Task: estimate the DFT (r2SCAN) result for orthorhombic NbV₅Mn₆ (Cmmm, #65).
Answer: orbital-resolved DOS at EF for Nb 4d (eV⁻¹ per Nb atom) 0.65, orbital-resolved DOS at EF for V 3d (eV⁻¹ per V atom) 0.53 and orbital-resolved DOS at EF for Mn 3d (eV⁻¹ per Mn atom) 0.42

Task: estimate the DFT (r2SCAN) result for Sr2MgAg3Zn4 (P-4m2).
Answer: orbital-resolved DOS at EF for Sr 4d (eV⁻¹ per Sr atom) 1.01, orbital-resolved DOS at EF for Ag 4d (eV⁻¹ per Ag atom) 0.040 and orbital-resolved DOS at EF for Zn 3d (eV⁻¹ per Zn atom) 0.006

Q: What does DFT (r2SCAN) give for La2Ni3RuSn4 (P-4m2)?
A: The orbital-resolved DOS at EF for La 5d (eV⁻¹ per La atom) is 0.66, the orbital-resolved DOS at EF for La 4f (eV⁻¹ per La atom) is 0.070, the orbital-resolved DOS at EF for Ni 3d (eV⁻¹ per Ni atom) is 0.45, the orbital-resolved DOS at EF for Ru 4d (eV⁻¹ per Ru atom) is 1.02, the orbital-resolved DOS at EF for Sn 5s (eV⁻¹ per Sn atom) is 0.025 and the orbital-resolved DOS at EF for Sn 5p (eV⁻¹ per Sn atom) is 0.30.

Q: What does DFT (r2SCAN) give for Cu3GaS4 (I-42m)?
A: The orbital-resolved DOS at EF for Cu 3d (eV⁻¹ per Cu atom) is 0.82, the orbital-resolved DOS at EF for Ga 4s (eV⁻¹ per Ga atom) is 0.013, the orbital-resolved DOS at EF for Ga 4p (eV⁻¹ per Ga atom) is 0.055 and the orbital-resolved DOS at EF for S 3p (eV⁻¹ per S atom) is 0.78.

Q: What does r2SCAN+rVV10 give for triclinic Ta₂Te₃S (P1̄, #2)?
A: The orbital-resolved DOS at EF for Ta 5d (eV⁻¹ per Ta atom) is 0.64, the orbital-resolved DOS at EF for Te 5s (eV⁻¹ per Te atom) is 0.011, the orbital-resolved DOS at EF for Te 5p (eV⁻¹ per Te atom) is 0.22 and the orbital-resolved DOS at EF for S 3p (eV⁻¹ per S atom) is 0.13.

Q: What does DFT (r2SCAN) give for BaIr12B6 (R-3m)?
A: The orbital-resolved DOS at EF for Ba 5d (eV⁻¹ per Ba atom) is 0.21, the orbital-resolved DOS at EF for Ir 5d (eV⁻¹ per Ir atom) is 0.95 and the orbital-resolved DOS at EF for B 2p (eV⁻¹ per B atom) is 0.11.

Task: estimate the r2SCAN+rVV10 result for Rb3Ce3PuS8 (R-3m).
Answer: orbital-resolved DOS at EF for Ce 5d (eV⁻¹ per Ce atom) 0.026, orbital-resolved DOS at EF for Ce 4f (eV⁻¹ per Ce atom) 3.81, orbital-resolved DOS at EF for Pu 6d (eV⁻¹ per Pu atom) 0.008, orbital-resolved DOS at EF for Pu 5f (eV⁻¹ per Pu atom) 3.48 and orbital-resolved DOS at EF for S 3p (eV⁻¹ per S atom) 0.030

Task: estimate the DFT (r2SCAN) result for MgRuGe (P4/nmm).
Answer: orbital-resolved DOS at EF for Ru 4d (eV⁻¹ per Ru atom) 0.70, orbital-resolved DOS at EF for Ge 4s (eV⁻¹ per Ge atom) 0.003 and orbital-resolved DOS at EF for Ge 4p (eV⁻¹ per Ge atom) 0.16